Calculated properties

Within HISS, an arsenic-for-zinc substitution in zinc oxide (ZnO) (μ$_{tot}$(q = +2) = 1 μB, μ$_{tot}$(q = +1) = 0 μB) (remark: one charge is never the lowest (negative U)) is found to have a total mass-weighted distortion ΔQ (+2/+1) of 7.16 amu^½ Å and a maximum atomic displacement between charge states +2 and +1 of 1.20 Å.